Compound & System & Functional & Remark & Result \\
\hline
unsupported 8-cation-layer (101) slab cleaved from ferroelectric o-ZrO₂ (Pca21) & polar axis [001], HCl-covered surfaces (3 HCl/37 Å² each) & r²SCAN+rVV10 & not checked against measurements; it may have no barrier to the lower form; only metastable & mean bond length of OH bound to 2 cations (inside the film) 2.20 Å; mean Bader charge of OH bound to 2 cations (inside the film) -0.74 e \\
free-standing (-111) slab of monoclinic (P21/c) HfO₂ with 5 cation layers & H₂O adsorbed on both faces, 3 per 44 Å² on each & r²SCAN+rVV10 & not checked against measurements & average M–OH bond length for surface OH coordinated to 2 cations 2.18 Å; ⟨q_Bader⟩ of μ_2-OH at the surface -0.69 e; avg. M–H₂O bond length (surface H₂O, bound to 1 cation) 2.28 Å; average Bader charge of surface H₂O bonded to 1 cation 0.00 e \\
a free-standing (001) film of 4 cation layers cut from polar orthorhombic (Pca21) Hf0.5Zr0.5O2 & polar axis c, Hf and Zr in alternate planes, with 2 H2O taken up on each face and 1 × (H⁺ taken off on the positive face and H⁺ added on the negative face) per 26 Å² cell & r²SCAN+rVV10 & not checked against measurements & mean distance from OH to its 2 neighboring cations at the surface with negative polarization charge 2.19 Å; average Bader charge of OH coordinated to 2 cations on the negatively polarized surface -0.69 e; mean metal–H₂O distance for H₂O bonded to 1 metal atom at the negative polar face 2.28 Å; mean Bader charge of H₂O ligands bound to 1 cation on the face at the negative end of the polarization -0.02 e \\